Relaxed structures from a DFT study of the aqueous equilibrium [Ce(C2H5O7P2)(H2O)6] ⇌ [Ce(C2H4O7P2)(H2O)4]⁻ + 2 H2O + H⁺; ligand, in any protonation state: 1-hydroxyethane-1,1-diphosphonate

They can include metastable forms and fragments. Learned potentials proposed many of the starting structures.

A dissolved species with 12 outer waters (2 C, 1 Ce, 42 H, 26 O and 2 P atoms, charge -1, doublet), relaxed in B3LYP-D4 in a continuum of water:
73
pbc="F F F"
Ce 1.059 1.177 -0.657
O 0.482 -0.864 0.507
P -0.565 -1.942 0.192
O -0.424 -2.478 -1.242
O -0.546 -3.036 1.256
C -2.218 -1.074 0.231
C -3.363 -2.086 0.335
O -2.274 -0.146 1.328
P -2.397 -0.064 -1.313
O -1.197 0.853 -1.468
O -2.377 -1.174 -2.466
O -3.732 0.629 -1.353
H -4.335 -1.574 0.274
H -3.311 -2.836 -0.466
H -3.303 -2.61 1.299
O -0.474 1.895 1.318
O 1.985 3.393 0.4
O 1.5 -0.845 -2.307
O 1.951 2.261 -2.58
O -0.438 3.435 -2.912
O 3.434 0.497 0.165
H -1.143 1.166 1.351
H 0.478 3.031 -2.929
H 2.148 1.668 -3.32
H 2.273 -1.321 -1.92
H 1.414 4.093 0.004
H 4.027 1.264 0.083
H -2.1 -0.641 2.168
H 3.271 0.315 1.124
H -1.628 -1.806 -2.27
H 2.848 3.462 -0.068
H 0.752 -1.449 -2.076
H -0.996 2.729 1.158
H -0.988 2.719 -2.544
O 2.312 -0.406 2.463
H 1.6 -0.681 1.834
H 1.914 0.339 2.975
O -6.064 -0.64 -1.994
H -6.267 -0.35 -2.895
H -5.211 -0.192 -1.775
O 4.158 2.981 -1.259
H 3.405 2.743 -1.881
H 4.659 3.684 -1.698
O 0.152 5.064 -0.824
H -0.09 4.545 -1.639
H 0.293 5.977 -1.116
O 2.196 -3.809 1.02
H 2.665 -3.527 1.839
H 1.253 -3.583 1.184
O 1.056 -4.76 -1.537
H 0.531 -3.923 -1.487
H 1.694 -4.663 -0.809
O 3.379 -2.754 3.306
H 4.343 -2.679 3.248
H 3.036 -1.848 3.095
O -1.489 -1.717 3.453
H -1.109 -2.338 2.781
H -2.222 -2.203 3.861
O -3.821 3.308 -0.968
H -3.778 2.33 -1.127
H -3.653 3.71 -1.833
O -1.872 4.134 0.807
H -2.572 3.845 0.172
H -1.203 4.594 0.25
O 1.01 1.737 3.603
H 0.449 1.873 2.797
H 1.575 2.523 3.65
O 3.5 -2.143 -0.866
H 3.647 -1.283 -0.425
H 3.004 -2.69 -0.212
O -1.011 -5.592 0.343
H -0.935 -4.689 0.733
H -0.347 -5.558 -0.373

A dissolved species with 12 outer waters (2 C, 1 Ce, 36 H, 23 O and 2 P atoms, charge -1, doublet), relaxed in B3LYP-D4 in a continuum of water:
64
pbc="F F F"
Ce 0.631 0.808 -0.223
O -0.159 -1.139 -1.196
P -0.995 -2.362 -0.746
O -0.704 -3.553 -1.657
O -2.473 -2.017 -0.618
C -0.375 -2.874 0.941
C -1.465 -3.622 1.714
O 0.765 -3.74 0.747
P 0.209 -1.396 1.899
O 1.544 -0.94 1.262
O 0.292 -1.735 3.369
O -0.777 -0.251 1.559
H -1.037 -4.055 2.631
H -1.882 -4.439 1.105
H -2.288 -2.951 1.999
O -1.02 1.673 -2.076
O -0.461 2.835 0.984
O 3.024 1.593 0.157
O 1.96 0.547 -2.47
H 0.625 -4.189 -0.106
H -1.082 2.623 -2.259
H -0.762 1.238 -2.927
H -0.592 3.699 0.566
H -1.342 2.55 1.368
H 3.275 2.421 -0.279
H 3.253 1.707 1.127
H 1.298 0.431 -3.201
H 2.542 1.275 -2.738
O -3.701 -1.256 -3.964
H -3.634 -0.652 -3.183
H -3.874 -0.675 -4.72
O 0.914 2.503 3.41
H 0.797 3.286 3.968
H 0.454 2.716 2.568
O -2.535 1.671 2.152
H -3.325 1.556 1.573
H -1.991 0.854 2.022
O -0.094 0.189 -4.172
H -0.074 0.466 -5.1
H -0.434 -0.751 -4.167
O 3.232 -1.931 -2.354
H 2.815 -1.041 -2.422
H 4.002 -1.89 -2.94
O -3.382 0.202 -1.64
H -2.6 0.778 -1.778
H -3.007 -0.634 -1.217
O -1.128 -2.312 -4.157
H -0.949 -2.799 -3.317
H -2.069 -2.023 -4.09
O -1.316 -0.173 4.939
H -1.75 0.43 4.318
H -0.734 -0.733 4.366
O 3.861 -2.076 0.39
H 3.702 -2.058 -0.578
H 3.023 -1.714 0.766
O -4.698 1.318 0.461
H -4.26 0.937 -0.346
H -5.089 2.154 0.164
O 3.493 1.834 2.754
H 2.594 2.109 3.057
H 4.083 2.596 2.948
O 5.245 3.957 3.262
H 4.805 4.723 3.663
H 5.62 4.301 2.435

A dissolved species with 12 outer waters (2 C, 1 Ce, 36 H, 23 O and 2 P atoms, charge -1, doublet), relaxed in B3LYP-D4 in a continuum of water:
64
pbc="F F F"
Ce 0.708 1.667 -0.488
O -1.341 0.954 -1.615
P -2.468 0.045 -1.061
O -3.485 -0.333 -2.124
O -3.073 0.695 0.189
C -1.685 -1.585 -0.579
C -2.517 -2.306 0.484
O -1.603 -2.385 -1.776
P 0.045 -1.316 -0.004
O 0.866 -0.805 -1.192
O 0.594 -2.577 0.648
O -0.027 -0.112 0.97
H -2.141 -3.331 0.613
H -3.574 -2.358 0.181
H -2.46 -1.793 1.453
O 1.845 1.806 -2.769
O -1.337 2.739 0.702
O 1.507 3.25 1.37
O 3.103 0.802 0.146
H -2.386 -2.164 -2.311
H 2.656 1.244 -2.744
H 1.216 1.348 -3.377
H -2.041 2.048 0.603
H -1.151 2.801 1.665
H 0.979 3.103 2.187
H 2.457 3.155 1.617
H 3.542 0.553 -0.703
H 3.066 -0.035 0.679
O 2.38 -4.189 -0.683
H 3.111 -4.309 -0.058
H 1.724 -3.629 -0.197
O 2.613 -2.168 -2.639
H 2.746 -2.944 -2.053
H 1.897 -1.671 -2.157
O -0.364 2.697 3.318
H -0.567 1.744 3.513
H -0.654 3.206 4.088
O -0.952 0.042 3.449
H -1.931 0.073 3.322
H -0.605 -0.038 2.519
O 4.171 2.692 1.782
H 3.962 1.977 1.133
H 4.778 3.29 1.32
O 3.997 0.12 -2.35
H 4.891 0.15 -2.721
H 3.65 -0.801 -2.5
O -0.231 0.479 -4.027
H 0.066 -0.443 -4.056
H -0.669 0.575 -3.138
O -3.635 0.207 2.77
H -3.453 0.347 1.804
H -4.04 1.035 3.068
O -0.069 -2.725 3.376
H -0.412 -1.823 3.538
H 0.159 -2.716 2.419
O -3.023 0.194 -4.758
H -3.228 0.009 -3.806
H -2.056 0.33 -4.743
O 3.035 -1.531 1.59
H 2.195 -1.978 1.337
H 2.941 -1.346 2.537
O -4.969 2.642 0.016
H -4.476 3.46 0.18
H -4.281 1.932 0.043
